{"formula": "orthorhombic Mo2SeS3", "sg": "Pnma", "xc": "r²SCAN", "atomic volume [A^3/atom]": 20}
{"formula": "tetragonal In8As7NS32", "sg": "P-4", "xc": "r2SCAN+rVV10", "atomic volume [A^3/atom]": 25}
{"formula": "WNiPd", "sg": "Pmmn", "xc": "r²SCAN", "atomic volume [A^3/atom]": 14}
{"formula": "hexagonal LiMnP3O9", "sg": "P-6c2", "xc": "r2SCAN+U", "atomic volume [A^3/atom]": 12}